We ran r²SCAN on AsS (space group Fm-3m) (remark: doubtful: it includes the strain energy of another functional's geometry) and found that its energy relative to the C2/c phase is 454.6 meV per atom.